DFT results

## As4Fe (C2/m), carbon-on-arsenic substitution (next to 3 As and 1 Fe), on 1 of 24 sublattice sites
HSE06 results
calculated widest gap near the Fermi level: 0.349 eV
calculated gap between filled and empty levels: 0.000 eV

## NZnZr3 (Cmcm)
HSEsol results
calculated band gap: 0.00 eV

## In2S3 (Imm2), (110) surface, 11.2 Å film
HSE06 results
electron affinity: 4.44 eV

## AgBaBiSe3 (P2_1/m)
WC results
calculated smallest direct gap: 0.780 eV

## Mg2Cd4Se5Te (Cm)
r²SCAN results
calculated band gap: 1.37 eV

## Ca2RhPd (Fm-3m), neutral H interstitial, 32-atom cell
OFR2 results
density of states within about 0.4 eV of the Fermi level: 0.402 states/eV per atom

## GeO3Zn (Pnma)
r²SCAN results
volume: 9.3 Å³/atom

## CrF6Ge2 (P-1)
r²SCAN+rVV10 results
volume: 15.5 Å³/atom

## BMg2Pt6 (P4/mmm), neutral platinum vacancy (14-fold site), supercell of 36 atoms
r²SCAN+rVV10 results
density of states within about 0.4 eV of the Fermi level: 0.483 states/eV per atom

## Cl2SiSr3 (Immm)
PET-MAD-S 1.6 (machine-learned potential) results
lowest optical phonon at the zone centre (negative if imaginary): 49.98 cm⁻¹

## ordered Ba0.5Sr0.5Fe2Se4 (P4/m)
GGA-PBEsol results
remark: not the ground state
net magnetic moment: 0.13 μB/atom

## Hf10NiPd (C2/m)
GGA-PBEsol results
density of states within about 0.4 eV of the Fermi level: 1.151 states/eV per atom

## Cu3Sn, film with its surfaces parallel to the (0001) planes, about 8 Å thick, with aluminum in place of the outermost tin
GGA-PBEsol results
density of states within about 0.2 eV of the Fermi level: 0.471 states/eV per atom

## Ag2Au6Ge (Cmmm)
r²SCAN results
lattice constant a: 7.993 Å
lattice constant b: 14.19 Å
lattice constant c: 2.841 Å

## GaNOZn (Pmc2_1), (010) surface plane, d_slab = 11.2 Å
LAK results
calculated smallest direct gap: 1.894 eV

## Pd13Sn2 (P-1), (001) surface plane, d_slab = 15.4 Å
r²SCAN results
surface energy: 1.67 J/m2

## CaPt2AlGe (P4/nmm)
r²SCAN+SOC results
density of states within about 0.4 eV of the Fermi level: 0.492 states/eV per atom

## wolframite-type GaO4Ta, (010) surface plane, d_slab = 11.2 Å
HSE06 results
surface energy: 1.36 J/m2

## AgF5MgZn (Cmc2_1)
GGA-PBEsol results
formation energy: -2.36 eV/atom

## CdPb2S3 (Imm2), (100) surface plane, d_slab = 8.4 Å
LDA results
electron affinity: 3.88 eV

## ZrCrB (P4/nmm), (001) surface, 20.1 Å film
LDA (VWN) results
remark: doubtful: it includes the strain energy of another functional's geometry
surface energy: 2.04 J/m2

## MgRh2PtB (P4/mmm)
r²SCAN+SOC results
density of states within about 0.4 eV of the Fermi level: 0.604 states/eV per atom

## CaIr2In7 (I4/mmm), (100) surface, 6.8 Å film
r²SCAN results
mean distance to the nearest neighbour: 2.814 Å
distance between the film's outermost nuclei: 5.173 Å
shortest distance between two atoms: 2.618 Å

## FeGe3V4 (I4/mcm)
BEEF-vdW results
density of states within about 0.4 eV of the Fermi level: 0.878 states/eV per atom
spin polarisation near the Fermi level: -2.12 %
largest spin moment on one atom: 2.045 μB

## CrLiO7P2 (P2_1), nitrogen-on-oxygen substitution (site 1 of 7), on 1 of 28 sublattice sites
r²SCAN results
lattice constant a: 4.807 Å
lattice constant b: 8.015 Å
lattice constant c: 6.932 Å
mean distance from the doped site to its nearest neighbour: 1.582 Å
change in volume per atom: 0.371 %

## AlLi2Rh (F-43m)
GGA-PBEsol results
reflectance at 589 nm: 68.76 %
refractive index at 589 nm: 1.673

## TiV5, film with its surfaces parallel to the (110) planes, slab thickness ca. 14 Å, Miller indices {211} in the underlying cubic lattice, Nb substitution at the outermost V positions
GGA-PBEsol results
density of states within about 0.2 eV of the Fermi level: 1.452 states/eV per atom

## Cr3Si-type Mo3Pt, palladium-on-molybdenum substitution, 8.33% Pd doping
WC results
remark: doubtful
density of states within about 0.4 eV of the Fermi level: 0.864 states/eV per atom

## Mn2ZrSe4 (P-1)
r²SCAN results
lattice constant a: 3.857 Å
lattice constant b: 6.718 Å
lattice constant c: 7.146 Å
density: 5.394 g/cm³
mean distance to the nearest neighbour: 2.628 Å
mean distance from Zr to its 6 nearest neighbours: 2.703 Å

## AgAl2Cu2 (P4/mbm), (100) surface plane, d_slab = 10.7 Å
LDA results
work function: 4.55 eV

## Nb3W (R-3m), neutral W vacancy, 32-atom cell
r²SCAN+SOC results
density of states within about 0.4 eV of the Fermi level: 1.079 states/eV per atom

## Gd4Sb3 (I-43d), phosphorus-on-antimony substitution, on 1 of 12 sublattice sites
r²SCAN results
density of states within about 0.4 eV of the Fermi level: 0.408 states/eV per atom
spin polarisation near the Fermi level: 48.63 %
net spin moment of the cell: 124 μB
largest spin moment on one atom: 7.504 μB